r2SCAN+U run on Na5Mo2F13 (No. 12) finished: Mo-site Vzz = 9.07 ×10²¹ V/m², asymmetry parameter of the electric field gradient at Mo = 0.71, magnitude of e²qQ/h at the Mo site = 4.82 MHz, highest Mo NQR frequency = 1.34 MHz
r2SCAN meta-GGA run on LiUO2(BO3) (No. 14) finished: G-modulus = 34.7 GPa, Young's modulus = 89.0 GPa, Poisson ratio (ν) = 0.28, volumetric mass density = 5.52 g/cm^3, bulk modulus (K) = 62.9 GPa, Ranganathan–Ostoja-Starzewski anisotropy index = 2.1
r2SCAN meta-GGA run on Ba2SbO4 (I4/mmm) finished: O 2p orbital occupancy per atom = 5.1, occupied O 2p band center relative to the Fermi level = -4.65 eV
r2SCAN meta-GGA run on KC3O4N3 (No. 12) finished: average Bader volume per K atom = 20.9 Å3, average Bader volume per C atom = 8.8 Å3, average Bader volume per O atom = 15.6 Å3, average Bader volume per N atom = 9.6 Å3
r2SCAN+rVV10 run on RbP7 (Pbcm) finished: V/N = 25 Å3/atom
r2SCAN meta-GGA run on SrPdPtAl2 (No. 129) finished: N_4d(EF) of Sr in states/(eV·Sr atom) = 0.44, N_4d(EF) of Pd in states/(eV·Pd atom) = 0.23, N_5d(EF) of Pt in states/(eV·Pt atom) = 0.22, N_3p(EF) of Al in states/(eV·Al atom) = 0.53
r2SCAN meta-GGA run on CeW2Si2C (P4/mmm) finished: real part ε1 of the complex permittivity for 633 nm light = 7.3, imaginary permittivity ε″ at 633 nm = 20
r2SCAN meta-GGA run on FeMo6Se8 (No. 1) finished: formation enthalpy = -0.6 eV per atom
r2SCAN+rVV10 run on C15H17N3O3S (P-1) finished: shortest H–N distance = 1.02 Å, shortest C–H distance = 1.08 Å, shortest C–O distance = 1.21 Å, shortest C–N distance = 1.29 Å, minimum C–C interatomic distance = 1.37 Å, shortest C–S distance = 1.68 Å
r2SCAN meta-GGA run on Na2PuSnS4 (No. 10) finished: absolute value of the spin moment μS at the Pu site (SOC included) = 4.40 μ_B
HSE06 hybrid DFT run on Tb4N2Se3 (No. 12) (remark: 4f levels left out) finished: computed smallest direct band-gap energy Eg,dir = 2.23 eV
r2SCAN meta-GGA run on NiRhPt14 (No. 38) finished: N(EF) with SOC = 1.45 per eV per atom, E_coh with spin-orbit coupling = 5.11 eV per atom
r2SCAN+U+rVV10 run on LiTl3Mn2Br9 (No. 164) finished: Fermi-level density of states = 0.12 per eV per atom
r2SCAN+rVV10 run on RbKAl2Br8 (No. 148) finished: shortest Al–Br distance = 2.30 Å, shortest K–Br distance = 3.29 Å, shortest Rb–Br distance = 3.66 Å
r2SCAN meta-GGA run on YTi2Si4 (Immm) finished: ħω_p (intraband, unscreened) = 3.25 eV, lowest of the three principal unscreened plasma energies = 2.85 eV, energy of the lowest-lying plasmon = 17.39 eV, −Re(ε)/Im(ε) at a wavelength of 633 nm = 0.07, solar absorptance of an opaque sample = 45 %, T_vis of a 10 nm film = 28 %
r2SCAN+rVV10 run on AuBi2Te (No. 166) finished: N(EF) with SOC = 0.55 per eV per atom
r2SCAN meta-GGA run on CeMnAl2 (Cmcm) finished: ħω_p (intraband, unscreened) = 1.54 eV, lowest of the three principal unscreened plasma energies = 1.14 eV, energy of the lowest-lying plasmon = 14.44 eV, solar absorptance of an opaque sample = 46 %, T_vis of a 10 nm film = 21 %, hyperbolic spectral bandwidth Δ(ħω) = 0.00 eV
r2SCAN meta-GGA run on TiVMo2 (No. 216) finished: reflectivity for light of wavelength 450 nm = 56 %, reflectivity for light of wavelength 550 nm = 57 %, reflectivity for light of wavelength 633 nm = 58 %, reflectivity for light of wavelength 650 nm = 58 %
r2SCAN meta-GGA run on Ir4PdAl5 (P4/mmm) finished: bulk modulus B0 = 229 GPa
r2SCAN+rVV10 run on Ba2N2I (No. 15) finished: N(EF) with SOC = 0.34 per eV per atom
r2SCAN meta-GGA run on ordered Mg0.25Zn0.75Au (No. 123) finished: Au 5d orbital occupancy per atom = 9.8, occupied Au 5d band center relative to the Fermi level = -5.12 eV, Zn 3d orbital occupancy per atom = 10, occupied Zn 3d band center relative to the Fermi level = -7.87 eV
r2SCAN meta-GGA run on Pd9SnBi2 (P4/mmm), 119Sn Mössbauer spectrum finished: Sn isomer shift δ (vs. CaSnO3 or SnO2) = 1.66 mm/s, quadrupolar splitting for Sn = 0.16 mm/s, Sn-site Vzz = -1.92 ×10²¹ V/m², asymmetry parameter of the electric field gradient at Sn = 0.00
r2SCAN+rVV10 run on KNa2TlCl6 (No. 146) finished: average net Bader charge per K atom = 0.86 e, average net Bader charge per Na atom = 0.88 e, average net Bader charge per Tl atom = 1.41 e, average net Bader charge per Cl atom = -0.67 e
r2SCAN meta-GGA run on Ca2Fe2C3 (No. 12) finished: reflectivity for light of wavelength 450 nm = 43 %, reflectivity for light of wavelength 550 nm = 41 %, reflectivity for light of wavelength 633 nm = 44 %, reflectivity for light of wavelength 650 nm = 43 %
r2SCAN meta-GGA run on MnPd5Bi (No. 123) finished: magnetisation μ0M = 0.45 T, P(EF) = 15 %
r2SCAN+rVV10 run on C14H8AuFeN7 (No. 12) finished: N 2p orbital occupancy per atom = 3.4, VBM-referenced center of mass of the occupied N 2p partial DOS = -5.43 eV, H 1s orbital occupancy per atom = 0.6, VBM-referenced center of mass of the occupied H 1s partial DOS = -6.94 eV
r2SCAN+rVV10 run on LiTl2TaS4 (No. 5) finished: density-of-states mass of conduction electrons = 1.8 mₑ, electron effective density of states (Nc) at 300 K = 5.9e+19 per cm³, E_CB2 − E_CB1 = 0.33 eV, valence-band hole effective mass = 0.81 mₑ, DOS effective mass m*_DOS (holes) = 0.85 mₑ, valence band effective density of states Nv at 300 K = 2e+19 per cm³
r2SCAN meta-GGA run on Y3MgN (No. 221) finished: real part ε1 of the complex permittivity for 633 nm light = 5.9, imaginary permittivity ε″ at 633 nm = 14
r2SCAN+rVV10 shifted to the HSE06 gap run on BOF (No. 8) finished: direct absorption edge (α = 1 μm⁻¹) = 9.00 eV, computed absorption onset relative to the band gap = 0.00 eV, direct absorption edge (α = 10 μm⁻¹) = 9.00 eV, direct-transition absorption coefficient α(589 nm) = 0.00 per μm, η_max of an ideal 0.5 μm thick solar cell (direct transitions only) = 0.0 %
r2SCAN+SOC run on TlHgBr3 (No. 11) finished: VB spin splitting = 0.00 meV, spin-splitting parameter α of the valence band = 0.00 eV Å, conduction-band spin splitting = 0.00 meV, conduction-band spin-splitting constant α = 0.00 eV Å
r2SCAN+rVV10 run on CaPu2Cl8 (No. 12) finished: computed smallest direct band-gap energy Eg,dir = 0.87 eV, computed SOC-corrected band gap = 0.78 eV
r2SCAN meta-GGA run on HfRhPt6 (P4/mmm) finished: resistivity–mean free path product along the worst axis = 11.1 ×10⁻¹⁶ Ω m², degree of spin polarization of the current = 16 %